{"compound": "Ca2NiCuSn4", "space_group": "Amm2", "system": "(010) surface, 4.4 Å film", "method": "hybrid DFT (HSE06)", "remark": "doubtful: it includes the strain energy of another functional's geometry", "E_surf [J/m^2]": 0.7}
{"compound": "tetragonal CoRu3Sc4 (100)", "space_group": "I4/mmm", "system": "4.4 Å film", "method": "DFT-PBEsol", "net magnetization [Bohr magnetons per atom]": 0.2}
{"compound": "cubic PtGaAlIn6O8", "space_group": "F-43m", "method": "DFT-PBEsol", "bulk modulus B0 [GPa]": 140}
{"compound": "monoclinic Pb6Se2SBr6", "space_group": "C2/m", "method": "rev-vdW-DF2", "remark": "doubtful: it relaxed to a cell whose proportions differ from the given one's by over 8%", "energy relative to the composition-weighted average of Pb2SeBr2 and Pb2SBr2 in their R-3m forms [meV/atom]": 1.483}